Simulation summary

InGa$_2$P$_2$Sb (Imm2, #44), -2.25% strain along the [010] axis, no transverse cell relaxation by LDA => calculated band gap 0.28 eV
CdAs$_2$ (P4$_3$2$_1$2, #96) by r2SCAN => volume 27.5 Å³ per atom
Sc$_2$NiPd (P4/mmm, #123) by MACE-MPA-0 (machine-learned potential) => formation energy -0.70 eV per atom
SrCdAsI (R-3m) by HSE06+D3(BJ) => calculated band gap 1.57 eV
CaPdAuZn (R3m, #160) by r2SCAN => resistivity from phonons at 300 K (in the basal plane) 8.257 μΩ cm, resistivity from phonons at 300 K (along c) 23.53 μΩ cm, electron-phonon coupling constant λ 0.326, electrons' mean free path at 300 K 12.52 nm
Li$_2$LaBiSe$_4$ (P2/m, #10) by SOGGA => mean electronic relative permittivity 9.204, long-wavelength refractive index (mean over directions) 3.034
La$_3$YS$_6$ (P3m1, #156) by PET-OMAD-S+D3(BJ) (machine-learned potential) => volume 24.1 Å³ per atom
LiZnAs (P63/mmc) by HSE06 => calculated band gap 1.72 eV [lab value: LiZnAs (F-43m): band gap = 1.51 eV]
Nb$_2$CSi (P6$_3$/mmc, #194) by HSE12 => elastic constant C33 390.0 GPa, elastic constant C44 215.4 GPa, Poisson's ratio (Hill average) 0.270, longitudinal speed of sound in a polycrystal 7.651 km/s, transverse speed of sound in a polycrystal 4.293 km/s, elastic Debye temperature 595.3 K
cubic perovskite BaCrO$_3$ by PBEsol+DMFT (remark: not the ground state) => largest lasting moment of a d shell in the paramagnet 1.847 μB, largest instantaneous moment of a d shell 2.375 μB, mass enhancement of the quasiparticles 3.361
TaNbPt$_2$S$_6$Se$_2$ (Cm, #8) by r2SCAN+D3(BJ) => volume 19.6 Å³ per atom
Y$_4$Hf$_3$ZrSb$_4$ (C2/m, #12) by r2SCAN+rVV10 => formation energy -0.89 eV per atom